Computed values

r²SCAN run on Zr4Al7B in P-6m2, #187 (remark: doubtful: the cell and its end members may not have kept one structure) finished: energy of mixing from ZrB2 and ZrAl2 in the P6/mmm structure = 155.9 meV/atom
r²SCAN run on Zr4AlB7 in P-6m2, #187 (remark: doubtful: the cell and its end members may not have kept one structure) finished: energy of mixing from ZrB2 and ZrAl2 in the P6/mmm structure = 159.1 meV/atom
HSE12s run on Zr4Al5B3 in P-6m2, #187 (remark: doubtful: the cell and its end members may not have kept one structure) finished: energy of mixing from ZrB2 and ZrAl2 in the P6/mmm structure = 292.6 meV/atom